SrTiO3 perovskite (1 Y replacing Ti, 1 H interstitial, 8-f.u. cell) (stress-free P1 cell, most stable ordering found, pseudocubic frame with a ≤ b ≤ c) was studied in DFT (PBEsol) (remark: not checked against measurements; omits the quantum motion that keeps real SrTiO3 non-polar; includes local shifts around the defects), where its mean Ti polar displacement along the a axis equals 0.067 angstrom, its average polar shift of Ti in the b direction equals 0.042 angstrom and its mean Ti polar displacement along the c axis equals 0.147 angstrom.
RhH(PF3)4(ads) → Rh(PF3)4(ads) + H(ads) on Si-terminated RhSi(011) (MnP type, axes b < a < c) was studied in harmonic transition-state theory on RPBE//rev-vdW-DF2, where its log₁₀(k_−1/s⁻¹), reverse step, per site with θ = 1 for each reacting adsorbate, T = 300 °C equals 11.1 and its log10 of the fraction of gas-phase collisions with the surface that lead to reaction at 300 °C equals -15.0.
Within ωB97M-V without VV10//ωB97X-D3(BJ), gaseous WClBr (name: bromochlorotungsten) (remark: a ground state's spin is unsure) is found to have a dipole moment of 1.56 D.
the Sr–Nb pair (neutral atoms, isolated) (lowest-lying state found, central collision (b = 0), energy in the centre-of-mass frame) was studied in scalar-relativistic r2SCAN (remark: not checked against measurements), where its minimum interatomic separation R_min in a collision at 1 eV equals 2.129 angstrom, its minimum interatomic separation R_min in a collision at 3 eV equals 1.959 angstrom, its minimum interatomic separation R_min in a collision at 10 eV equals 1.707 angstrom, its minimum interatomic separation R_min in a collision at 30 eV equals 1.454 angstrom, its minimum interatomic separation R_min in a collision at 100 eV equals 1.165 angstrom and its minimum interatomic separation R_min in a collision at 300 eV equals 0.909 angstrom.
Within B3LYP-D4/C-PCM with no outer waters, Au(S2O3)2³⁻ (aq) (linear, singlet, ligand bound by 2 S; ligand, in any protonation state: thiosulfate) is found to have a vibrational zero-point energy of 75.2 kJ mol⁻¹ and an Au coordination number of 2.
the elementary step MoO2I2* + * → MoOI2* + O* on tetragonal MoSi2(112) with Si termination was studied in harmonic transition-state theory on optB88-vdW//rev-vdW-DF2 (remark: the same calculation in rev-vdW-DF2 missed its lab check on barriers; the surface itself rearranges), where its log₁₀ of the forward rate constant kf (s⁻¹) at 200 °C equals 11.2, its log₁₀ of the forward rate constant kf (s⁻¹) at 300 °C equals 11.5, its log₁₀ of the forward rate constant kf (s⁻¹) at 400 °C equals 11.6, its log₁₀(k_−1/s⁻¹), reverse step, per site with θ = 1 for each reacting adsorbate, T = 300 °C equals 5.9 and its log10 of the fraction of gas-phase collisions with the surface that lead to reaction at 300 °C equals 0.0.
Within PBE0-D3(BJ), the gas-phase reaction Hf(MeCp)2Me(OMe) + H2O → Hf(MeCp)2Me(OH) + MeOH (remark: not checked against measurements; the barrier from the reactants' complex may be much higher) is found to have an enthalpy of activation, ΔH‡, at T = 298 K for a single step, with separated reactants as the zero of enthalpy of 20.0 kJ mol⁻¹ and an Eyring activation entropy of one step at 298 K and 1 bar, with separated reactants as reference of -173 J/(mol K).
Within r2SCAN+rVV10 on rescaled PBEsol geometries, the solute Sn on the (0001) surface of Ru (P63/mmc) (unreconstructed, with the A step (close-packed, with a square microfacet), on the vicinal (01-19) surface with terraces 10.5 Å wide on average, between A and B steps in turn, one Sn per 8.1 Å of step) (remark: not checked against measurements) is found to have a terrace-to-step segregation energy (lowest-energy site on each, positive for enrichment at steps) of 0.35 eV, a change in step energy per unit length on moving Sn from the terrace to the step of -43 meV/Å, a dilute-limit Boltzmann estimate of log10(best step site occupancy/best terrace site occupancy) at 25 °C of 5.9, a dilute-limit Boltzmann estimate of log10(best step site occupancy/best terrace site occupancy) at 200 °C of 3.7 and a dilute-limit Boltzmann estimate of log10(best step site occupancy/best terrace site occupancy) at 400 °C of 2.6.
The W impurity on the (100) surface of cubic Cu (copper) (Fm-3m) (surface: vicinal (9 -1 1), unreconstructed, step direction: [011], terrace width: 11.4 Å, line density: 1 W per 7.6 Å of step, site: step edge, substituting Cu) was studied in DFT (PBEsol), where its Δz above the unrelaxed step-edge atoms equals -0.03 angstrom, its lateral distance from the unrelaxed step edge (positive towards the lower terrace) equals -0.10 angstrom and its minimum W-Cu distance equals 2.50 angstrom.
Ga-doped wurtzite Al0.75Sc0.25N with Ga on 8.33% of cation sites ((0001) film, 0% biaxial strain, Al32Sc12Ga4N48 SQS cell, homogeneous polarization switching via the h-BN-like structure) was studied in r2SCAN+rVV10 (remark: this method missed its lab check; real films switch at far lower fields), where its theoretical intrinsic coercivity from the steepest slope of the polarization-reversal path, forward equals 28.0 MV/cm and its Ec (intrinsic, max. path slope, backward) equals 27.3 MV/cm.
Within DFT (r2SCAN), an O atom (bonded to 1 In, 1 Ga and 2 Zn; 3.79 Å from the defect) at an O vacancy holding one H (charge -1; as H on metal; the missing O was bonded to 2 In, 1 Ga and 1 Zn; nearest metals Zn at 1.9 Å, Ga at 2.0 Å, In at 2.1 Å, In at 2.4 Å and Ga at 3.4 Å) in amorphous InGaZnO_x (In/Ga/Zn molar ratio 3/1/2) (remark: not checked against measurements; a learned potential made the glass; it may ionize in a larger cell; metals trap two of the electrons, and in HSE06 such forms are almost never as stable as charge +1; without the cell's charged background, about 0.2 eV higher per unit of positive charge; with the core hole its sign may differ) is found to have an initial-state ΔBE(O 1s) vs. the O mean in the defect-free film of 0.60 eV and an O 1s binding energy shift without final-state effects, relative to the same atom in the absence of the defect of 0.22 eV.
Within scalar-relativistic CCSD(T), the As–Cs pair (neutral atoms, isolated) (lowest electronic state found, relative to the separated-atom limit) (remark: not checked against measurements) is found to have an interaction energy ΔE_int at 0.7 Å of 886.4 eV, an interaction energy ΔE_int at 0.8 Å of 538.6 eV, an interaction energy ΔE_int at 0.9 Å of 335.8 eV, an interaction energy ΔE_int at 1 Å of 218.1 eV, an interaction energy ΔE_int at 1.1 Å of 146.5 eV and an interaction energy ΔE_int at 1.2 Å of 100.3 eV.
the aqueous cleavage of the Si-Cl bond of Si(OSiH3)2(OH)-Cl (a cluster model of SiO2 with leftover Cl) by F⁻ (extra explicit waters: 3, etchant: 1 M, mechanism: associative) was studied in ωB97M-V/C-PCM//B3LYP-D4 (remark: this method missed its lab check), where its ΔG of the reactant complex vs. separated reactants (25 °C) equals 18.3 kJ mol⁻¹, its Gibbs free energy change at 25 °C from the separated reactants to transition state 1 (Si-F bond-forming step) equals 19.3 kJ mol⁻¹, its relative Gibbs energy of the intermediate adduct (25 °C, separated reactants taken as zero) equals -21.1 kJ mol⁻¹, its ΔG‡(TS2) with respect to the separated reactants for Si–Cl bond scission at 25 °C equals -17.6 kJ mol⁻¹ and its ΔG(separated reactants → product complex) at 25 °C equals -66.3 kJ mol⁻¹.
Fe_i in rhombohedral aluminium trifluoride was studied in DD-RSH-CAM (remark: this charge state isn't settled), where its nearest-neighbour Fe–F distance, charge state +2 equals 2.06 angstrom, its nearest-neighbour Fe–F distance, charge state +1 equals 2.19 angstrom and its nearest-neighbour Fe–F distance, charge state -3 equals 2.08 angstrom.
Within rev-vdW-DF2, the reaction WO2* → WO* + O* on Si-terminated tetragonal WSi2(112) (remark: this method missed its lab check) is found to have a transition-state energy referenced to the vapour-phase reactant of -4.50 eV.
Within r2SCAN on a learned potential's geometries, a single H atom inserted into amorphous WN (mean of the model structures) (remark: a learned potential made the glass) is found to have a mean hop length along the easiest endless path of 1.6 Å.
a polycrystalline CsCl-type IrAl interconnect line with no liner (depth-to-width ratio 2, at 295 K, specularity p = 0, grain length equal to conductor width) was studied in r2SCAN + a Boltzmann-Landauer line model (remark: not checked against measurements; some of the line model's inputs missed their lab checks; the functionals differ widely on the bulk resistivity; the grain boundaries' resistance may not be converged), where its resistivity added by grain-boundary scattering (10 nm wide trench) equals 83.9 μΩ cm and its resistivity added by grain-boundary scattering (20 nm wide trench) equals 42.0 μΩ cm.
An In atom (bonded to 6 O; to 5 O without the defect; 2.61 Å from the defect) at interstitial H (charge +1; as a hydroxyl; nearest metals In at 2.6 Å, In at 2.8 Å, In at 2.9 Å, In at 3.2 Å and In at 3.3 Å) in amorphous In2O3 was studied in DFT (r2SCAN) (remark: not checked against measurements; a learned potential made the glass; without the cell's charged background, about 0.2 eV higher per unit of positive charge; with the core hole its sign may differ), where its initial-state ΔBE(In 1s) vs. the In mean in the defect-free film equals 0.24 eV and its In 1s binding energy shift without final-state effects, relative to the same atom in the absence of the defect equals 0.03 eV.
the gas-phase dissociative ionization e⁻ + AlF(NH2)2 → Al(NH2)2 + F⁺ + 2 e⁻ was studied in ωB97M-V//ωB97X-D3(BJ) (remark: not checked against measurements), where its Eth (thermochemical, 0 K) equals 24.38 eV.
Within rev-vdW-DF2, the band of the antisymmetric Mo-O stretch of O bonded to Mo (one mode per cell) at the reacting site after the step C-H* + MoO2Cl2 → C-MoO2Cl* + HCl on diamond (111) slab with every top-layer C capped by a single H (computational cell 0.9 nm² in area) (remark: the product may have lower forms) is found to have a mean bond distance of the stretching bonds of 1.695 angstrom.
Within LAK on r2SCAN geometries, an O atom (bonded to 1 Ga and 3 Zn; 2.43 Å from the defect) at an O vacancy holding one H (charge -1; as H on metal; the missing O was bonded to 1 In and 3 Zn; nearest metals Ga at 1.5 Å, In at 1.8 Å, Zn at 2.5 Å, Zn at 2.6 Å and Zn at 3.3 Å) in amorphous In-Ga-Zn oxide (In:Ga:Zn = 1:1:4) (remark: such values missed their lab check; a learned potential made the glass; metals trap two of the electrons, and in HSE06 such forms are almost never as stable as charge +1) is found to have a ¹⁷O C_Q of 1.13 MHz.
An N atom (in H6NSi3; bonded to 3 Si, and to Mo of the surface) of reacted trisilylamine (split into H7NSi3 (on Mo) and 2 × H (on Mo)) on adsorbate-free Mo(110) (θ = 0.89 nm⁻²) was studied in PBEsol ΔSCF on r2SCAN+rVV10 geometries (remark: not checked against measurements; other products may be lower), where its shift in N 1s core ionisation energy (binding energy plus adsorbate-free surface work function) relative to nitrogen attached to 3 Si in SiH3(NSi2H6) gas equals -1.80 eV.
Within r2SCAN-D4//PBE0-D3(BJ), the gas-phase reaction ZrCp2Cl2 + NH3 → ZrCp2Cl(NH2) + HCl (remark: not checked against measurements) is found to have a reaction enthalpy at 298 K of 97.3 kJ mol⁻¹.
Within PBEsol (partly with r2SCAN force constants) + T-matrix and Boltzmann transport, Zr on Si's site in 4H-SiC (P63mc) (4H polytype, quasi-cubic (k) Si site, neutral, 1e20 defects/cm³, averaged over directions) (remark: the same calculation in r2SCAN missed its lab check; from a small supercell, whose images affect the defect strongly) is found to have a lattice thermal conductivity κL at 200 K of 239 W/(m K), a lattice thermal conductivity κL at 400 K of 118 W/(m K) and a lattice thermal conductivity κL at 600 K of 82.3 W/(m K).
Within RPBE//rev-vdW-DF2, an atomic C adlayer on N-terminated ε-TaN(10-11) (slab area 1.12 × 10⁻¹⁴ cm² per cell) (remark: not checked against measurements; the surface itself rearranges) is found to have an average formation energy per adsorbate with respect to CH4 and H2 gases, 8.9 adsorbates/nm² of 3.09 eV, an average formation energy per adsorbate with respect to CH4 and H2 gases, 9.8 adsorbates/nm² of 3.13 eV, an average formation energy per adsorbate with respect to CH4 and H2 gases, 10.7 adsorbates/nm² of 3.22 eV and an average formation energy per adsorbate with respect to CH4 and H2 gases, 11.6 adsorbates/nm² of 3.38 eV.
Within ωB97M-V/SMD//B3LYP-D4 with no outer waters, aqueous-phase [CeCl(H2O)7]3+ (square antiprism, S = 0) is found to have a HOMO energy level (E_HOMO) of -11.312 eV, a lowest virtual orbital energy εL (possibly a diffuse state) of -3.294 eV, a solvation free energy (continuum model) of -1953.1 kJ mol⁻¹ and a dipole moment relative to the centre of mass of 19.01 D.
Within r2SCAN+rVV10, TiCl4 on the fluorinated rutile GeO2(110) surface carrying 5.6 terminal and 5.6 bridging F atoms per nm² (coverage 0.93 × 10¹⁴ cm⁻², molecular state) is found to have a closest-contact distance between adsorbate Ti and surface F atoms not bonded to each other of 3.10 angstrom and a largest change in d(Ti–Cl) from the free to the adsorbed molecule of 0.012 angstrom.
Within PBEsol (partly with r2SCAN force constants) + T-matrix and Boltzmann transport, S_O in α-aluminum(III) oxide (R-3c) (charge q = 0, n_def = 1×10²⁰ cm⁻³) (remark: the same calculation in r2SCAN missed its lab check) is found to have an average phonon-defect scattering rate at 2 THz due to force-constant changes only of 0.30 ns⁻¹, an average phonon-defect scattering rate at 3 THz due to force-constant changes only of 1.7 ns⁻¹, an average phonon-defect scattering rate at 4 THz due to force-constant changes only of 6.2 ns⁻¹, an average phonon-defect scattering rate at 6 THz due to force-constant changes only of 93 ns⁻¹, an average phonon-defect scattering rate at 8 THz due to force-constant changes only of 130 ns⁻¹ and an average phonon-defect scattering rate at 12 THz due to force-constant changes only of 160 ns⁻¹.
B-doped wurtzite GaN with B on 6.25% of cation sites (stress-free, Ga45B3N48 SQS supercell, one configuration) was studied in DFT (PBEsol) (remark: not checked against measurements), where its k_t² equals 1.1 %.
the second transition state in the aqueous cleavage of the Sn-O bond of Sn(CH3)(OH)2-OSn(OH)2CH3 (a cluster model of a tin-oxo resist) by HF (3 further explicit waters, etchant at 1 mol/L, a path on which the metal first binds the new group; at this point: 2 H transfers) was studied in B3LYP-D4/C-PCM, where its d(Sn–O) for the bond to the leaving group equals 2.041 angstrom and its magnitude of the imaginary vibrational frequency equals 192 cm-1.
Within rev-vdW-DF2 on r2SCAN+rVV10 geometries, one Sc atom on free-standing pristine monolayer 1T-ZrS2 (remark: the same calculation in r2SCAN+rVV10 missed its lab check; may not be converged) is found to have an E_sheet + E_free atom − E_sheet+atom at the most stable site of 4.92 eV and a ΔETS for atom permeation, referenced to the gas-phase atom of -2.32 eV.
An In atom (with a share of the trapped electrons; neighbours O at 2.14, 2.21 and 2.26 Å; nearest metal Ga at 3.13 Å; 1.3 Å from the defect) at an O vacancy (charge 0; the missing O was bonded to 2 In and 1 Zn; nearest metals In at 1.3 Å, In at 2.2 Å, Zn at 2.8 Å, Ga at 3.2 Å and In at 3.5 Å) in amorphous InGaZnO_x (In/Ga/Zn molar ratio 3/1/1) was studied in r2SCAN ΔSCF (remark: not checked against measurements; a learned potential made the glass; includes a lasting rearrangement of the glass), where its EB(In 3d) − ⟨EB(In 3d, defect-free film)⟩ equals -0.19 eV.